Compound; Symmetry; System; Functional; Remark; Formation enthalpy [eV per atom]; observed
Al4NPAs2; Pmm2; -; PBEsol; -; -0.5; -
AlC₂SnTi₆; Fm3̄m; -; SCAN; doubtful: it includes the strain energy of another functional's geometry; -0.7; -
Al₂SSi; I4̄2d; -; PBEsol; -; -0.3; -
Ag₂GeMgO₄; I4̄; -; r2SCAN; -; -1.5; -
Pd4SeS7; P3m1; -; rVV10; -; -0.3; -
NaLi2Sb; Fm-3m; -; HSE06; -; -0.7; -
Ba₄Mg₅Y; P4/mmm; -; HSE06; doubtful: it includes the strain energy of another functional's geometry; -0.1; -
Co₅Ir₄; I4/mmm; -; PET-OMat-S (machine-learned potential); -; 0.0; -
AgBS₂; I4̄2d; -; r2SCAN; -; -0.3; -
Ga₂S₂Te; R3̄m; atomically thin sheet, 1-layer slab; r2SCAN+D3(BJ); -; -0.5; -
ordered WSe₁.₂₅Te₀.₇₅; P3m1; -; MACE-MPA-0+D3(BJ) (machine-learned potential); -; -0.4; -
O₂Zr; P4/nbm; -; TM; doubtful: it includes the strain energy of another functional's geometry; -3.5; O2Zr (baddeleyite, P21/c): formation enthalpy = -1097.5 kJ/mol (298.15 K)
Cs₃FH₂; Immm; -; PBEsol; -; -1.0; -
Ge₂TaTi₂; P4/mbm; -; HSE06; doubtful: it includes the strain energy of another functional's geometry; -0.7; -
ordered CoSe₁.₇₅S₀.₂₅; R3; -; SevenNet-0 (machine-learned potential); -; -0.3; -
ordered InSe₀.₇₅S₀.₂₅; Pm; atomically thin sheet, 1-layer slab; r2SCAN+rVV10; doubtful: it includes the strain energy of another functional's geometry; -0.6; -
Sc₃SeTe; P2₁/m; -; rev-vdW-DF2; doubtful: it includes the strain energy of another functional's geometry; -1.1; -
Ba2SrZn2Ga2; R-3m; -; PET-OMat-S (machine-learned potential); -; -0.3; -
NiPdPtTe₆; P312; -; AM05; -; -0.2; -
HfO₈Pb₆; Fm3̄m; -; PBEsol; -; -1.5; -
AlC₂Hf₄Te; P6̄m2; -; r2SCAN; -; -0.8; -
SrAg4Ge2; Cmmm; -; PET-OMat-S (machine-learned potential); -; -0.2; -
Mg₂O₄Pd; Cmmm; -; r2SCAN; -; -2.0; -
Pb6Se2SBr6; C2/m; -; rev-vdW-DF2; doubtful: it relaxed to a cell whose proportions differ from the given one's by over 8%; -0.9; -